{"compound": "AgCuO6Ta2", "space_group": "R32", "method": "GGA-PBEsol", "density [g/cm^3]": 9.143, "average nearest-neighbour interatomic distance [Å]": 2.024, "lattice parameter along the a axis [Å]": 5.308, "unit cell dimension c [Å]": 14.05, "mean distance between the copper site and the 6 closest atoms [Å]": 2.431}
{"compound": "MoSSe3W", "space_group": "P3m1", "method": "rev-vdW-DF2", "density [g/cm^3]": 7.640, "average nearest-neighbour interatomic distance [Å]": 2.502, "lattice parameter along the a axis [Å]": 3.269, "unit cell dimension c [Å]": 12.89, "mean distance between the molybdenum site and the 6 closest atoms [Å]": 2.483}
{"compound": "Ge2Pb9Sn3", "space_group": "R3m", "method": "GGA-PBE", "density [g/cm^3]": 7.138, "average nearest-neighbour interatomic distance [Å]": 2.893, "lattice parameter along the a axis [Å]": 4.783, "unit cell dimension c [Å]": 83.35, "mean distance between the lead site and the 4 closest atoms [Å]": 2.983}
{"compound": "N4Si2Zr", "space_group": "Pm", "method": "GGA-PBE", "density [g/cm^3]": 3.884, "average nearest-neighbour interatomic distance [Å]": 1.801, "lattice parameter along the a axis [Å]": 7.853, "lattice parameter b [Å]": 3.086, "unit cell dimension c [Å]": 7.863, "β angle of the conventional unit cell [°]": 114.1}
{"compound": "AgCrF6K2", "space_group": "Fm-3m", "method": "GGA-PBE", "density [g/cm^3]": 3.601, "average nearest-neighbour interatomic distance [Å]": 2.207, "lattice parameter along the a axis [Å]": 8.659, "mean distance between the chromium site and the 6 closest atoms [Å]": 1.934}
{"compound": "AlFe2O6Sb", "space_group": "R3", "method": "GGA-PBEsol", "density [g/cm^3]": 5.630, "average nearest-neighbour interatomic distance [Å]": 1.957, "lattice parameter along the a axis [Å]": 5.170, "unit cell dimension c [Å]": 13.62, "mean distance between the antimony site and the 6 closest atoms [Å]": 2.222}
{"compound": "Cd2S3Zn", "space_group": "Imm2", "method": "GGA-PBEsol", "density [g/cm^3]": 4.692, "average nearest-neighbour interatomic distance [Å]": 2.391, "lattice parameter along the a axis [Å]": 3.988, "lattice parameter b [Å]": 12.03, "unit cell dimension c [Å]": 5.699, "mean distance between the sulfur site and the 4 closest atoms [Å]": 2.459}
{"compound": "Co7Fe9", "space_group": "Pm-3m", "system": "under uniaxial strain of -0.8% in the [110] direction", "method": "GGA-PBE", "density [g/cm^3]": 8.286, "average nearest-neighbour interatomic distance [Å]": 2.453, "shortest Fe nearest-neighbour distance [Å]": 2.452, "longest Fe–neighbour distance in the first coordination sphere [Å]": 2.468, "average lateral strain [%]": 0.233}